At the PBEsol on r2SCAN+rVV10 geometries level, Ti in place of Al at the 180° domain wall on (11-20) in wurtzite AlN (the armchair inversion boundary, charge +1, one defect per 107 Å² of wall, wall moving held flat) (remark: not checked against measurements; uncorrected for its images' field, which can attract the wall) shows an activation energy for the domain wall to step through the defect (easier direction) of 1.650 eV, a barrier to the wall stepping through the defect in the less favorable direction of 1.650 eV, a highest overall energy barrier for domain-wall motion past the defect in the easier direction of 1.968 eV and a ΔE_barrier for the DW to pass the defect, overall, harder direction of 1.968 eV.
At the rev-vdW-DF2 level, atomic Mo adlayer on Si-terminated Mo5Si3(110) (cell cross-section 1.01 nm^2) (remark: lies above a mixture of thinner and denser layers in rev-vdW-DF2) shows an electron work function at a surface coverage of 4.0 nm⁻² of 4.20 eV, an average net Bader charge on each adsorbate at 4.0 nm^-2 of 0.10 e, an electron work function at a surface coverage of 6.0 nm⁻² of 4.42 eV, an average net Bader charge on each adsorbate at 6.0 nm^-2 of 0.07 e, an electron work function at a surface coverage of 8.0 nm⁻² of 4.06 eV and an average net Bader charge on each adsorbate at 8.0 nm^-2 of 0.07 e.
At the LC-ωPBE-D3(BJ)/SMD//B3LYP-D4 with no outer waters level, the aqueous conversion of [Ru(C2H8N2)(H2O)4]³⁺ (octahedral, doublet, ligand bound by 2 amine N) to [Ru(C2H9N2)(OH)(H2O)4]³⁺ (octahedral, doublet, ligand bound by 1 amine N, protonated at amine N) (balanced by liquid water; ligand, in any protonation state: ethylenediamine) (remark: not checked against measurements) shows a standard Gibbs energy change (ΔG°, 25 °C) of 36.5 kJ mol⁻¹.
According to scalar-relativistic CCSD(T), the H + H system (two neutral atoms in free space) (lowest state found, classical two-body scattering using the repulsive portion of V(R), COM collision energy) (remark: not checked against measurements) has a transport cross section at 100 eV of 0.0537 Å².
According to LC-ωPBE-D3(BJ)/SMD//B3LYP-D4 with no outer waters, the aqueous speciation reaction [Zr(OH)4(H2O)2] + C2H2O4 = [Zr(C2O4)(OH)2(H2O)3] + H2O (ligand, in any protonation state: oxalate) (remark: not checked against measurements, and ωB97M-V/SMD's mean absolute error on binding constants is 8.1 log units) has a log_10 K (25 °C) of 15.1.
At the RPBE//rev-vdW-DF2 level, CH2C(C)CH2 adsorbed on the Ru (10-15) facet (remark: the same calculation in rev-vdW-DF2 missed its lab check) shows a formation energy with CH4(g) and H2(g) as reference states of 3.67 eV.
At the r2SCAN level, an O atom (bonded to 3 In and 1 Ga at 1.86 to 2.60 Å) in amorphous In-Ga-Zn-O (In:Ga:Zn = 3:1:1) (defect-free, melt-quenched sample 3) (remark: such values missed their lab check; a learned potential made the glass) shows a ¹⁷O NMR quadrupolar coupling parameter C_Q of -3.72 MHz and an EFG tensor asymmetry of 0.83.
At the B3LYP-D4/C-PCM with no outer waters level, [Co(CH2N5)(H2O)5]⁺(aq) (octahedral, quartet, ligand bound by 1 ring N; ligand, in any protonation state: 5-aminotetrazolate) shows an O-H bond distance (most positive H) of 0.971 Å, a vibrational zero-point energy of 464.7 kJ mol⁻¹ and a cobalt coordination number (CN) of 6.
At the PBEsol level, anatase-phase TiO2 with 1 Ca substituted for Ti and 2 H inserted interstitially in a cell of 8 formula units (lowest in energy of the arrangements tried, cell shape and volume relaxed) (remark: the same calculation in r2SCAN+rVV10 missed its lab check; these methods wrongly put other TiO2 phases below rutile) shows an E_rel (rutile reference) of -43.7 meV per formula unit.
At the ωB97M-V//ωB97X-D3(BJ) level, gaseous MoF4(NH2)⁻ (anion of: amidotetrafluoromolybdenum) shows a spin multiplicity of the lowest electronic state of 3.
At the ωB97M-V//ωB97X-D3(BJ) level, the gas-phase dissociation Ti(NMe2)(OH)⁻ → Ti(NMe2)⁻ + OH (remark: not checked against measurements) shows a dissociation energy at 0 K of 4.89 eV.
At the LDA on PBEsol geometries level, randomly placed interstitial N atoms in Co [P63/mmc] (3.1 per 100 lattice sites, begun with parallel moments) shows a mean absolute local magnetic moment of 1.40 μ_B and a maximum magnitude of the on-site magnetic moment of 1.63 μ_B.
According to r2SCAN + a Boltzmann size-effect model, MnP-type NiSi [Pnma] ((110) top surface, current in that plane and perpendicular to [001], single crystal with fully diffuse surfaces) (remark: not checked against measurements; its bulk resistivity comes from a calculation that missed its lab check) has an electrical resistivity as a 5 nm thin film at 295 K of 20.5 micro-ohm cm, an electrical resistivity as a 10 nm thin film at 295 K of 14.7 micro-ohm cm and an electrical resistivity as a 20 nm thin film at 295 K of 11.6 micro-ohm cm.
At the ωB97X-D3(BJ) level, gaseous NH2SiH2OSiH2OSiH2OH shows a μ_tot of 2.94 D.
According to r2SCAN+rVV10, the reaction Mo(NtBu)2(NMe2)2 → Mo(NtBu)2(NMe2)* + NMe2* (Mo(NtBu)2(NMe2)2 = bis(tert-butylimido)bis(dimethylamido)molybdenum) at a full inhibitor layer of aniline (bound by aniline → C6H6N* + ½ H2; 2.6 per nm²) on clean Mo(110) (simulation cell cross-section 1.54 nm²) (remark: not checked against measurements; from a constrained structure, not a true saddle) has an E_TS relative to the separated reactants of 2.62 eV, an E_a from the adsorbed state of 3.57 eV and a change in transition-state energy due to the inhibitor (inhibited − uninhibited, most favorable site on each) of 7.28 eV.
At the r2SCAN with half a core hole level, an O atom (neighbours Zn at 1.97 Å (which has 4 O), Zn at 2.03 Å (4 O), In at 2.14 Å (5 O), In at 2.19 Å (5 O)) in amorphous In-Ga-Zn-O (In:Ga:Zn = 5:1:3) (pristine structure from quench run 3, 1 eV line broadening, absolute energy scale set by the measured peak of ZnO) (remark: not checked against measurements; a learned potential made the glass) shows an O K-edge absorption cross section at the 1st of 3 peaks of 1.04 Mb, a X-ray absorption cross-section σ at the 2nd of 3 O K-edge peaks of 0.81 Mb and an O K-edge absorption cross section at the 3rd of 3 peaks of 0.48 Mb.
At the PW6B95-D3(BJ)//ωB97X-D3(BJ) level, the gas-phase ligand exchange ReCl5 + AlH3 → ReHCl4 + AlH2Cl (remark: not checked against measurements; strong spin-orbit coupling is left out) shows a reaction enthalpy ΔH_r (298 K) of -98.3 kJ mol⁻¹.
According to rev-vdW-DF2, an ordered monolayer of the amine C12H27N (R-NH2 → RNH2*, R = dodecyl) on clean TiN(100) (areal density 3.2 nm⁻², 2-molecule supercell) (remark: this kind of calculation missed its lab check) has an adlayer thickness from the outermost atom of the uncoated surface to that of the adsorbates, disregarding hydrogen of 10.4 Å.
According to transition-state theory on optB88-vdW//r2SCAN+rVV10, the reaction Mo(cht)(CO)3 → C10H7MoO3* + H* (by C-H scission; Mo(cht)(CO)3 = tricarbonyl(cycloheptatriene)molybdenum) at a full inhibitor layer of 3-hexyne (bound by hexyne → C6H9* + ½ H2; 3.4 per nm²) on clean W(110) (A = 1.48 nm², P = 10 Pa) (remark: not checked against measurements; assumes that the H is carried off; from a constrained structure, not a true saddle; the top may be a constrained point on the way into the layer; with estimated vibrations) has a log10 of the net rate per site in s⁻¹ at 150 °C, ignoring competing reactions of -37.8, a log10 of the net rate per site in s⁻¹ at 250 °C, ignoring competing reactions of -31.4 and a log10 of the net rate per site in s⁻¹ at 350 °C, ignoring competing reactions of -27.1.
According to r2SCAN with HSE06 band edges + a polaron self-interaction correction, interstitial H in B-Nb2O5 [C2/c] (remark: a lower state may be missing; the host's gap is unsure; not checked against measurements) has a (+/0) level relative to the valence band maximum of 3.54 eV and a (+/0) level's depth below the conduction band minimum of 0.52 eV.
At the scalar-relativistic MP2 level, an isolated pair of neutral Ne and Hf atoms (lowest electronic state found, relative to the separate atoms) (remark: not checked against measurements; lacks spin-orbit coupling, which matters here) shows an interatomic potential energy U(r) at r = 1 Å of 74.86 eV, an interatomic potential energy U(r) at r = 1.1 Å of 48.50 eV, an interatomic potential energy U(r) at r = 1.2 Å of 31.43 eV, an interatomic potential energy U(r) at r = 1.3 Å of 20.34 eV, an interatomic potential energy U(r) at r = 1.4 Å of 13.20 eV and an interatomic potential energy U(r) at r = 1.5 Å of 8.686 eV.
At the r2SCAN level, a dangling bond on an N atom bonded to two Ga and one Al, near Si3N4/polar-Al0.25Ga0.75N interfaces (0.8 Å into the Al0.25Ga0.75N from interface 2, the N face, (000-1), of Al0.25Ga0.75N against Si3N4, total charge 0, reaction: N• + H2 → N-H + H) (remark: one path at one site in one model; the released atom ends up bonded, not free; not checked against measurements) shows an E_IS relative to neutral DB + H2(g) of 0.12 eV, an E_FS relative to neutral DB + H2(g) of -0.43 eV and a reaction energy referenced to isolated reactants, with the products fully separated of -0.14 eV.
At the harmonic transition-state theory on rev-vdW-DF2 level, the AlH(CH3)2Cl* + Ti(CH3)Cl2* → Al(CH3)2Cl* + TiH(CH3)Cl2* step on the (110) surface of Al3Ti with Al termination (remark: this method missed its lab check on barriers; the program warned about an electronic state; only an estimate, as no saddle converged) shows a base-10 logarithm of the per-site forward rate constant in s⁻¹ at 200 °C and unit coverages of 1.9, a base-10 logarithm of the per-site forward rate constant in s⁻¹ at 300 °C and unit coverages of 3.7 and a base-10 logarithm of the per-site forward rate constant in s⁻¹ at 400 °C and unit coverages of 5.0.
At the ωB97M-V/SMD//B3LYP-D4 level, HF-induced splitting of SiF3-OSi(OH)2F (SiO2 model cluster) at its Si–O bond with H3O⁺ as co-reactant under aqueous conditions (associative reaction path, 1 M etchant as a preformed complex, 3 added explicit waters) (remark: this method missed its lab check) shows an electronic energy of adduct INT3 minus the sum of the electronic energies of the isolated reactants of -63.8 kJ mol⁻¹, a TS4 electronic energy relative to infinitely separated reactants (Si-O bond scission) of -53.2 kJ mol⁻¹ and a ΔE_elec of the product complex vs. separated reactants of -54.8 kJ mol⁻¹.
According to a mean-field microkinetic model on optB88-vdW//rev-vdW-DF2 (worse than guessing on published processes), thermal ALD of Rh on Rh(111) from Rh(acac)(CO)2, then Si2H6 (doses: 10 Pa for 2 s then 100 Pa for 10 s, with 5 s purges, acac: acetylacetonate) (remark: this model missed its lab check; the model has no sink for the precursor's carbon, so any that stays limits growth; saturation is unsure, as dense layers rebuild the surface; unlimited, CVD-like growth from an endless supply of gas, with solid SiC favoured) has a net per-cycle Rh growth at 200 °C of 0.33 atoms/nm², a net per-cycle Rh growth at 300 °C of 22 atoms/nm² and a net per-cycle Rh growth at 400 °C of 510 atoms/nm².
At the r2SCAN level, a Ga atom (bonded to 5 O at 1.86 to 2.27 Å) in a-In-Ga-O (cation ratio In:Ga = 2:1) (defect-free, melt-quenched sample 2) (remark: such values missed their lab check; a learned potential made the glass) shows a ⁷¹Ga C_Q of -15.4 MHz and an EFG tensor asymmetry of 0.31.
According to HSE06 + Boltzmann transport with a constant mean free path, vasilite (Pd16S7) (r2SCAN-relaxed structure) (remark: not checked against measurements) has a [ρ(B) − ρ(0)]/ρ(0) (orbital, B ⊥ J, mean of three axes, Bλ = 100 T nm) of 2.6 %, a [ρ(B) − ρ(0)]/ρ(0) (orbital, B ⊥ J, mean of three axes, Bλ = 1000 T nm) of 67 %, an orbital magnetoresistance with field parallel to current (average of three axes, B times mean free path = 100 T nm) of 1.7 % and an orbital magnetoresistance with field parallel to current (average of three axes, B times mean free path = 1000 T nm) of 27 %.
At the HSE06 on r2SCAN+rVV10 geometries level, non-polar orthorhombic (Pbcn) HfO2 with uncompensated vacancies on 1.56% of the O sites (unstrained Hf32O63 supercell) (remark: not checked against measurements) shows a ΔE relative to the polar Pca2_1 phase of 14.1 meV per formula unit.
At the PBEsol on HSE06 geometries level, a copper-on-silicon substitution in zinc blende Si0.5Ge0.5 [F-43m, cubic] (an ordered alloy, charge -2, spin 1/2, about Cs symmetry, nucleus: Si with 4 Ge at 2.39 to 2.41 Å, 5.96 Å from the atom with the most spin) shows a local spin population from Voronoi analysis of 0.011 electrons.
At the scalar-relativistic ωB97M-V level, an isolated neutral Ge–Sn atom pair (lowest-energy electronic solution found, vs. two non-interacting atoms) (remark: not checked against measurements) shows an interatomic potential energy U(r) at r = 2.2 Å of -1.662 eV.
At the LDA level, perovskite-structured LaAlO3 (single-domain I4/mcm film, (001) orientation, biaxial strain of -1%, a ≤ b in pseudocubic notation, fixed cell at 0 K) (remark: not checked against measurements) shows an average static dielectric constant of 24.2, an out-of-plane static dielectric constant of 25.7, a static k-value in the a direction of 23.5, a static κ along the b axis of 23.5 and a zero-frequency relative permittivity for E ∥ c of 25.7.
According to PBE0-D3(BJ)/SMD//B3LYP-D4, the Si–N bond-breaking reaction between OH⁻ and a cluster mimicking silicon nitride (Si(NHSiH3)(NH2)2-NH2) under aqueous conditions (1 M etchant, 3 more waters treated explicitly, associative channel) (remark: this method missed its lab check; in ωB97M-V/SMD it lies below a neighboring minimum, so is no barrier from that side) has a Gibbs free energy change from the isolated reactants to transition state 3 (silicon–nitrogen bond scission) at 25 °C of 23.7 kJ mol⁻¹.